Computed values

Ba2ScO3 (Immm), -0.75% uniaxial strain along [001] by r²SCAN -> maximum distance from Ba to its first-shell neighbors 2.849 angstrom, mean transverse strain ε_trans 0.233 %